Within r2SCAN, Sn2Pd4Mg3 in P-3m1, #164 is found to have a mean Bader charge on magnesium atoms of 1.58 e, a mean Bader charge on palladium atoms of -1.20 e and a mean Bader charge on tin atoms of 0.04 e.
Within r2SCAN+U, MnBiSr3O6 in P21/c, #14 is found to have a mean Bader charge on strontium atoms of 1.59 e, a mean Bader charge on bismuth atoms of 1.65 e, a mean Bader charge on manganese atoms of 1.79 e and a mean Bader charge on oxygen atoms of -1.37 e.
AgCeP4O12 in P21/c, #14 was studied in r2SCAN+U, where its mean Bader charge on silver atoms equals 0.76 e, its mean Bader charge on cerium atoms equals 2.37 e, its mean Bader charge on phosphorus atoms equals 3.88 e and its mean Bader charge on oxygen atoms equals -1.55 e.
InCo6Zr12 in Im-3, #204 was studied in r2SCAN, where its mean Bader charge on zirconium atoms equals 1.03 e, its mean Bader charge on cobalt atoms equals -1.75 e and its mean Bader charge on indium atoms equals -1.82 e.